First-principles data

loss of Cl⁻ from gaseous CCl₂⁻ to give CCl; ωB97M-V//ωB97X-D3(BJ) (remark: not checked against measurements); fragmentation energy at 0 K 1.30 eV
the gas-phase dissociation ScCl3(OH2)⁺ → ScCl3 + H2O⁺; ωB97M-V//ωB97X-D3(BJ) (remark: not checked against measurements); fragmentation energy at 0 K 3.51 eV
the gas-phase dissociation Ti(O)H2⁻ → TiH2 + O⁻; ωB97M-V//ωB97X-D3(BJ) (remark: not checked against measurements; unsure, as CCSD(T) disagrees); fragmentation energy at 0 K 7.04 eV
loss of Cl⁻ from gaseous RuCl₃(OH)⁻ to give RuCl₂(OH); ωB97M-V//ωB97X-D3(BJ) (remark: not checked against measurements; a ground state's spin is unsure); fragmentation energy at 0 K 2.85 eV
the gas-phase dissociation HSCH2CH2SH⁻ (in loosely held pieces) → HSCHCH2SH⁻ (as loosely held pieces) + H, parent molecule: 1,2-ethanedithiol; ωB97M-V//ωB97X-D3(BJ) (remark: not checked against measurements; the ion is at best metastable); fragmentation energy at 0 K 1.28 eV
gas-phase dissociation Se(OEt)⁺ → Se⁺ + OEt; ωB97M-V//ωB97X-D3(BJ) (remark: not checked against measurements; a structure keeps a stray imaginary mode); fragmentation energy at 0 K 3.49 eV
dissociation of Be(OH)₂⁺ into Be(OH) and OH⁺ in the gas phase; ωB97M-V//ωB97X-D3(BJ) (remark: not checked against measurements); fragmentation energy at 0 K 7.47 eV
gas-phase dissociation PMe⁺ → P⁺ + CH3; ωB97M-V//ωB97X-D3(BJ) (remark: not checked against measurements); fragmentation energy at 0 K 4.38 eV
gas-phase dissociation C6F5⁻ → C6F4⁻ (SMILES Fc1c#cc(F)c(F)c1F) + F, parent molecule: pentafluorophenyl radical; ωB97M-V//ωB97X-D3(BJ) (remark: not checked against measurements); fragmentation energy at 0 K 4.99 eV
gas-phase dissociation Mo(NtBu)2(NH2)2⁺ → Mo(NtBu)(NH2)2 + NtBu⁺ (rearranged); ωB97M-V//ωB97X-D3(BJ) (remark: not checked against measurements; a ground state's spin is unsure); fragmentation energy at 0 K 3.23 eV
CF₂CFCF₂⁺ formation from gaseous C₃F₆⁺ by neutral loss of F, parent molecule: hexafluoropropene; ωB97M-V//ωB97X-D3(BJ) (remark: not checked against measurements); fragmentation energy at 0 K 2.49 eV
gas-phase dissociation ZrCpF⁺ → ZrCp + F⁺; ωB97M-V//ωB97X-D3(BJ) (remark: not checked against measurements; a ground state's spin is unsure); fragmentation energy at 0 K 18.43 eV